Calculated properties

Compound & Symmetry & Case & Functional & Remark & Result \\
\hline
SnGe2Si & I-42d & temperature: 300 & Boltzmann equation in r²SCAN & - & isotropic average of the lattice thermal conductivity at 300 K at the r2SCAN level 28.9 W/m-K; 300 K lattice thermal conductivity (LTC) in the lowest-κ direction from r2SCAN Boltzmann transport calculations 26.45 W/m-K; anisotropy factor κ$_{lat}$(max)/κ$_{lat}$(min) at T = 300 K from the BTE with the r2SCAN meta-GGA 1.14; r2SCAN BTE mode-averaged phonon linewidth normalized by frequency at 300 K 0.26 %; wave-like tunneling fraction of the lattice thermal conductivity at 300 K from the Boltzmann transport equation with r2SCAN 0.56 % \\
NbCuCs$_{2}$Te$_{4}$ & Fddd, No. 70 & temperature: 300 & Boltzmann equation in r²SCAN & - & isotropic average of the lattice thermal conductivity at 300 K at the r2SCAN level 0.41 W/m-K; 300 K lattice thermal conductivity (LTC) in the lowest-κ direction from r2SCAN Boltzmann transport calculations 0.17 W/m-K; anisotropy factor κ$_{lat}$(max)/κ$_{lat}$(min) at T = 300 K from the BTE with the r2SCAN meta-GGA 4.28; r2SCAN BTE mode-averaged phonon linewidth normalized by frequency at 300 K 5.99 %; wave-like tunneling fraction of the lattice thermal conductivity at 300 K from the Boltzmann transport equation with r2SCAN 22.64 % \\
TlNi$_{2}$Fe$_{6}$LaSb$_{24}$ & R-3, No. 148 & temperature: 300 & Boltzmann equation in r²SCAN & - & isotropic average of the lattice thermal conductivity at 300 K at the r2SCAN level 2.34 W/m-K; 300 K lattice thermal conductivity (LTC) in the lowest-κ direction from r2SCAN Boltzmann transport calculations 2.23 W/m-K; anisotropy factor κ$_{lat}$(max)/κ$_{lat}$(min) at T = 300 K from the BTE with the r2SCAN meta-GGA 1.14; r2SCAN BTE mode-averaged phonon linewidth normalized by frequency at 300 K 0.80 %; wave-like tunneling fraction of the lattice thermal conductivity at 300 K from the Boltzmann transport equation with r2SCAN 10.00 % \\
Pb$_{8}$BaRb$_{6}$O$_{12}$ & R3, No. 146 & temperature: 300 & Boltzmann equation in r²SCAN & - & isotropic average of the lattice thermal conductivity at 300 K at the r2SCAN level 0.83 W/m-K; 300 K lattice thermal conductivity (LTC) in the lowest-κ direction from r2SCAN Boltzmann transport calculations 0.78 W/m-K; anisotropy factor κ$_{lat}$(max)/κ$_{lat}$(min) at T = 300 K from the BTE with the r2SCAN meta-GGA 1.08; r2SCAN BTE mode-averaged phonon linewidth normalized by frequency at 300 K 5.79 %; wave-like tunneling fraction of the lattice thermal conductivity at 300 K from the Boltzmann transport equation with r2SCAN 26.60 % \\
Ga$_{2}$MgSiP$_{4}$ & I-42m, No. 121 & temperature: 300 & Boltzmann equation in r²SCAN & - & isotropic average of the lattice thermal conductivity at 300 K at the r2SCAN level 29.9 W/m-K; 300 K lattice thermal conductivity (LTC) in the lowest-κ direction from r2SCAN Boltzmann transport calculations 27.34 W/m-K; anisotropy factor κ$_{lat}$(max)/κ$_{lat}$(min) at T = 300 K from the BTE with the r2SCAN meta-GGA 1.14; r2SCAN BTE mode-averaged phonon linewidth normalized by frequency at 300 K 0.65 %; wave-like tunneling fraction of the lattice thermal conductivity at 300 K from the Boltzmann transport equation with r2SCAN 0.47 % \\
NbKO$_{2}$ & P6$_{3}$/mmc, No. 194 & temperature: 300 & Boltzmann equation in r²SCAN & - & isotropic average of the lattice thermal conductivity at 300 K at the r2SCAN level 27.2 W/m-K; 300 K lattice thermal conductivity (LTC) in the lowest-κ direction from r2SCAN Boltzmann transport calculations 9.93 W/m-K; anisotropy factor κ$_{lat}$(max)/κ$_{lat}$(min) at T = 300 K from the BTE with the r2SCAN meta-GGA 3.61; r2SCAN BTE mode-averaged phonon linewidth normalized by frequency at 300 K 0.70 %; wave-like tunneling fraction of the lattice thermal conductivity at 300 K from the Boltzmann transport equation with r2SCAN 0.00 % \\
wurtzite GeSi & P63mc & temperature: 300 & Boltzmann equation in r²SCAN & - & isotropic average of the lattice thermal conductivity at 300 K at the r2SCAN level 111.8 W/m-K; 300 K lattice thermal conductivity (LTC) in the lowest-κ direction from r2SCAN Boltzmann transport calculations 98.48 W/m-K; anisotropy factor κ$_{lat}$(max)/κ$_{lat}$(min) at T = 300 K from the BTE with the r2SCAN meta-GGA 1.20; r2SCAN BTE mode-averaged phonon linewidth normalized by frequency at 300 K 0.15 %; wave-like tunneling fraction of the lattice thermal conductivity at 300 K from the Boltzmann transport equation with r2SCAN 0.03 % \\
triclinic K₄ZnSeS₂ & P-1, no. 2 & temperature: 300 & Boltzmann equation in r²SCAN & - & isotropic average of the lattice thermal conductivity at 300 K at the r2SCAN level 0.55 W/m-K; 300 K lattice thermal conductivity (LTC) in the lowest-κ direction from r2SCAN Boltzmann transport calculations 0.44 W/m-K; anisotropy factor κ$_{lat}$(max)/κ$_{lat}$(min) at T = 300 K from the BTE with the r2SCAN meta-GGA 1.58; r2SCAN BTE mode-averaged phonon linewidth normalized by frequency at 300 K 7.40 %; wave-like tunneling fraction of the lattice thermal conductivity at 300 K from the Boltzmann transport equation with r2SCAN 43.00 % \\
Ge$_{9}$Si & I-4, No. 82 & temperature: 300 & Boltzmann equation in r²SCAN & - & isotropic average of the lattice thermal conductivity at 300 K at the r2SCAN level 41.5 W/m-K; 300 K lattice thermal conductivity (LTC) in the lowest-κ direction from r2SCAN Boltzmann transport calculations 40.79 W/m-K; anisotropy factor κ$_{lat}$(max)/κ$_{lat}$(min) at T = 300 K from the BTE with the r2SCAN meta-GGA 1.03; r2SCAN BTE mode-averaged phonon linewidth normalized by frequency at 300 K 0.41 %; wave-like tunneling fraction of the lattice thermal conductivity at 300 K from the Boltzmann transport equation with r2SCAN 0.32 % \\
Al$_{6}$Ni$_{5}$O$_{14}$ & Pmma, No. 51 & temperature: 300 & Boltzmann equation in r²SCAN & without scattering by spins & isotropic average of the lattice thermal conductivity at 300 K at the r2SCAN level 17.6 W/m-K \\
Al$_{4}$O$_{9}$B$_{2}$ & Cmc2$_{1}$, No. 36 & temperature: 300 & Boltzmann equation in r²SCAN & - & isotropic average of the lattice thermal conductivity at 300 K at the r2SCAN level 12.8 W/m-K; 300 K lattice thermal conductivity (LTC) in the lowest-κ direction from r2SCAN Boltzmann transport calculations 9.46 W/m-K; anisotropy factor κ$_{lat}$(max)/κ$_{lat}$(min) at T = 300 K from the BTE with the r2SCAN meta-GGA 1.97; r2SCAN BTE mode-averaged phonon linewidth normalized by frequency at 300 K 0.92 %; wave-like tunneling fraction of the lattice thermal conductivity at 300 K from the Boltzmann transport equation with r2SCAN 4.99 % \\
ZrMoC2 & R3m & temperature: 300 & Boltzmann equation in r²SCAN & without scattering by electrons; metallic, and in good metals electrons carry most of the heat; the lattice part leaves out scattering by electrons, so may be too high & isotropic average of the lattice thermal conductivity at 300 K at the r2SCAN level 64.0 W/m-K; 300 K lattice thermal conductivity (LTC) in the lowest-κ direction from r2SCAN Boltzmann transport calculations 54.32 W/m-K; anisotropy factor κ$_{lat}$(max)/κ$_{lat}$(min) at T = 300 K from the BTE with the r2SCAN meta-GGA 1.27 \\
K2SnTe5 & I4/mcm & temperature: 300 & Boltzmann equation in r²SCAN & - & isotropic average of the lattice thermal conductivity at 300 K at the r2SCAN level 0.55 W/m-K; 300 K lattice thermal conductivity (LTC) in the lowest-κ direction from r2SCAN Boltzmann transport calculations 0.37 W/m-K; anisotropy factor κ$_{lat}$(max)/κ$_{lat}$(min) at T = 300 K from the BTE with the r2SCAN meta-GGA 2.42; r2SCAN BTE mode-averaged phonon linewidth normalized by frequency at 300 K 4.30 %; wave-like tunneling fraction of the lattice thermal conductivity at 300 K from the Boltzmann transport equation with r2SCAN 20.00 % \\
GaSiCN & P3m1, No. 156 & temperature: 300 & Boltzmann equation in r²SCAN & - & isotropic average of the lattice thermal conductivity at 300 K at the r2SCAN level 205.7 W/m-K; 300 K lattice thermal conductivity (LTC) in the lowest-κ direction from r2SCAN Boltzmann transport calculations 174.80 W/m-K; anisotropy factor κ$_{lat}$(max)/κ$_{lat}$(min) at T = 300 K from the BTE with the r2SCAN meta-GGA 1.26; r2SCAN BTE mode-averaged phonon linewidth normalized by frequency at 300 K 0.25 %; wave-like tunneling fraction of the lattice thermal conductivity at 300 K from the Boltzmann transport equation with r2SCAN 0.02 % \\
Al$_{3}$BeAs$_{3}$Te & R3m, No. 160 & temperature: 300 & Boltzmann equation in r²SCAN & - & isotropic average of the lattice thermal conductivity at 300 K at the r2SCAN level 51.8 W/m-K; 300 K lattice thermal conductivity (LTC) in the lowest-κ direction from r2SCAN Boltzmann transport calculations 40.17 W/m-K; anisotropy factor κ$_{lat}$(max)/κ$_{lat}$(min) at T = 300 K from the BTE with the r2SCAN meta-GGA 1.43; r2SCAN BTE mode-averaged phonon linewidth normalized by frequency at 300 K 0.30 %; wave-like tunneling fraction of the lattice thermal conductivity at 300 K from the Boltzmann transport equation with r2SCAN 0.48 % \\
molybdenum monocarbide & I4$_{1}$md, No. 109 & temperature: 300 & Boltzmann equation in r²SCAN & without scattering by electrons; metallic, and in good metals electrons carry most of the heat; the lattice part leaves out scattering by electrons, so may be too high & isotropic average of the lattice thermal conductivity at 300 K at the r2SCAN level 126.0 W/m-K; 300 K lattice thermal conductivity (LTC) in the lowest-κ direction from r2SCAN Boltzmann transport calculations 101.72 W/m-K; anisotropy factor κ$_{lat}$(max)/κ$_{lat}$(min) at T = 300 K from the BTE with the r2SCAN meta-GGA 1.36 \\